compound	system	method	remark	log10 of an upper bound on the rate constant in cm³ molecule⁻¹ s⁻¹ (100 °C, high-pressure limit)	log10 of an upper bound on the rate constant in cm³ molecule⁻¹ s⁻¹ (200 °C, high-pressure limit)	log10 of an upper bound on the rate constant in cm³ molecule⁻¹ s⁻¹ (300 °C, high-pressure limit)	log10 of an upper bound on the rate constant in cm³ molecule⁻¹ s⁻¹ (400 °C, high-pressure limit)
bimolecular gas-phase exchange NbBr5 + Al(CH3)2Cl → NbBr4Cl + Al(CH3)2Br	-	collision-limit rate theory on CCSD(T)//ωB97X-D3(BJ)	not checked against measurements; no saddle was found, and the real rate may be far lower	-10.0	-9.9	-9.8	-9.7
the gas-phase reaction Si(OCH3)3(CH2CH2CH3) + Si(O)(OSiH3)3 → Si(OCH2)(OCH3)2(CH2CH2CH3) + Si(OH)(OSiH3)3	second reactant: a molecular model of a non-bridging oxygen, which is an Si-O radical; surface modeled: silica	collision theory for hard spheres 5 Å across	not checked against measurements; no saddle was found, and the real rate may be far lower	-9.6	-9.6	-9.5	-9.5